r²SCAN predicts that V3Zn2N (P4132) (r2SCAN structure) has a resistivity–mean free path product, constant-λ approximation of 44.7 ×10⁻¹⁶ Ω m².